1. Cd₃PbS₂Se₂ (Cm, No. 8), +2% biaxial strain in the (100) plane: DFT-PBEsol lattice constant a 15.60 Å, length of lattice vector b 4.337 Å, unit-cell edge length c 7.604 Å, D_calc 5.505 g/cm3, average distance from each atom to its closest neighbor 2.616 Å, minimum distance from Se to its nearest neighbors 2.643 Å
2. Ga₉Pb (C2, No. 5): DFT-PBEsol volume 19.4 A^3/atom
3. Ta3NbN4O4 (Cm): DFT-r2SCAN volume 13.5 A^3/atom
4. Ge₂O₅Sc₂ (P-3m1, No. 164): LDA (VWN) calculated lowest direct bandgap 1.001 eV
5. CoHf₆Ni₃Si₆ (Cm, No. 8), -0.75% biaxial strain in the (001) plane: PET-OMat-S (machine-learned potential) elastic strain energy 1.507 meV/atom, mean in-plane normal stress in the tension-positive convention -2.176 GPa
6. HfS₈Sn₃ (P2/m, No. 10): PBE+D3(BJ) volume 22.4 A^3/atom
7. ordered Zr₀.₅Ti₀.₅SSe (P3m1, No. 156): PBE+D3(BJ) (remark: without LO-TO splitting) top zone-centre optical mode 344 cm^-1
8. Na2Pb6BiSbO12 (R-3): DFT-PBE volume 16.3 A^3/atom